First-principles data

## orthorhombic Bi3 Co1 Hf3 Ir2 (space group #44)
DFT (r2SCAN) results
remark: with spin-orbit coupling
energy above the convex hull of competing phases: 47 meV/atom

## tetragonal Co5 Ga8 (space group #88)
DFT (r2SCAN) results
energy above the convex hull of competing phases: 116 meV/atom
density of states at the Fermi level: 0.26 per eV per atom

## monoclinic Al6 Ba3 O16 Si2 (space group #5)
DFT (r2SCAN) results
energy above the convex hull of competing phases: 40 meV/atom

## monoclinic ordered CdAs₀.₅P₀.₅ (space group #14)
r²SCAN+rVV10 results
energy above the convex hull of competing phases: 26 meV/atom

## ZnSiSb2 (space group I-42d)
r²SCAN+rVV10 results
remark: with spin-orbit coupling
energy above the convex hull of competing phases: 41 meV/atom

## Ga4Bi3As (space group I-42m)
DFT (r2SCAN) results
remark: with spin-orbit coupling
energy above the convex hull of competing phases: 33 meV/atom

## Sr6CaBi2F10 (space group I4/mmm)
DFT (r2SCAN) results
energy above the convex hull of competing phases: 7 meV/atom

## tetragonal Ca3 Cd1 O4 (space group #139)
DFT (r2SCAN) results
energy above the convex hull of competing phases: 0 meV/atom